First-principles data

When the reaction HfCl4 → HfCl3* + Cl* at a full inhibitor layer of 1,2-ethanedithiol (bound by ethanedithiol + OH* → C2H5S2* + H2O; 3.3 per nm²), less one molecule per cell, on a-HfO2 slab with 6.7 surface OH per nm² (surface cell area 1.19 nm², p = 10 Pa) is calculated with transition-state theory on HSE06-D3(BJ)//r2SCAN+rVV10 (remark: not checked against measurements; from a constrained structure, not a true saddle; one patch of a glass that a learned potential made; the inhibitors move aside, over an unknown barrier; the top may be a constrained point on the way into the layer; with estimated vibrations), the log10 of the forward rate constant from the adsorbed state (s⁻¹) at 250 °C is 8.3.